compound & space group & system & functional & result \\
\hline
FeNbGe$_{2}$ & P4/nmm & molybdenum dopant on a niobium site (Mo$_\text{Nb}$), 1 in 8 & PET-OMat-S (machine-learned potential) & energy of substitution 0.9 eV \\
(010) Pt$_{6}$Ge$_{3}$Si surface & Amm2 & 5.2 Å film & DFT (r2SCAN) & surface energy γ 1.2 J m-2 \\
MgCd$_{6}$ZnSe$_{8}$ & I$\bar{4}$m2 & neutral interstitial oxygen (O$_\text{i}$), 32-atom cell & DFT (r2SCAN) & largest host-atom relaxation distance 0.696 Å \\
ScZrS & P4/nmm & antimony dopant on a scandium site (Sb$_\text{Sc}$), 1 in 8 & DFT (r2SCAN) & density of states within about 0.4 eV of the Fermi energy 0.624 states/eV per atom \\
ilmenite-type ZnGeO$_{3}$ & R$\bar{3}$ & rhodium dopant on a zinc site (Rh$_\text{Zn}$), 1 in 8 & DFT-PBEsol & energy of substitution 3.7 eV \\
Zr$_{3}$Ti$_{2}$Ir$_{3}$ & P6$_{3}$/mcm & iron dopant on an iridium site (Fe$_\text{Ir}$), 8.33% Fe & DFT (r2SCAN) & length of lattice vector a 7.863 Å; lattice parameter c 5.293 Å; average bond length at the dopant site (11 nearest neighbors) 2.783 Å; relative change in volume per atom -0.700 % \\
(100) BaSrRu$_{2}$O$_{6}$ surface & I$\bar{4}$2m & 5.6 Å film & hybrid DFT (HSE06) & largest local magnetic moment (spin contribution) 1.158 Bohr magnetons \\
Zr3GeO8 & I-42m & Cu substituting for Zr (4-fold site), 1 in 12 & hybrid DFT (HSE06) & length of lattice vector a 4.997 Å; lattice parameter c 10.50 Å; average bond length at the dopant site (4 nearest neighbors) 1.858 Å; relative change in volume per atom 0.219 % \\